Computed values

When O₄PtSn (Pnma) (temperature: 300) is calculated with r2SCAN, the κ_L (avg., isotopically pure, 300 K, r2SCAN-BTE) is 30.84 W/m-K, the four-phonon contribution to the total scattering rate of heat-carrying phonons at room temperature (BTE, r2SCAN) is 4.0 % and the MFP below which phonons contribute 50% of κ_lat at room temperature (r²SCAN, BTE) is 74.8 nm.

When boron nitride (R3̄m) (temperature: 300) is calculated with r²SCAN+rVV10, the κ_L (avg., isotopically pure, 300 K, r2SCAN-BTE) is 256.03 W/m-K, the four-phonon contribution to the total scattering rate of heat-carrying phonons at room temperature (BTE, r2SCAN) is 4.8 % and the MFP below which phonons contribute 50% of κ_lat at room temperature (r²SCAN, BTE) is 109.8 nm.

When Ta9Ir8AuGa2Si7 (I-4m2) (temperature: 300) is calculated with r2SCAN, the κ_L (avg., isotopically pure, 300 K, r2SCAN-BTE) is 26.15 W/m-K, the four-phonon contribution to the total scattering rate of heat-carrying phonons at room temperature (BTE, r2SCAN) is 3.3 % and the MFP below which phonons contribute 50% of κ_lat at room temperature (r²SCAN, BTE) is 120.8 nm.

When B₂MoS₄ (P3̄m1) (temperature: 300) is calculated with r²SCAN+rVV10, the κ_L (avg., isotopically pure, 300 K, r2SCAN-BTE) is 103.27 W/m-K, the four-phonon contribution to the total scattering rate of heat-carrying phonons at room temperature (BTE, r2SCAN) is 2.0 % and the MFP below which phonons contribute 50% of κ_lat at room temperature (r²SCAN, BTE) is 173.4 nm.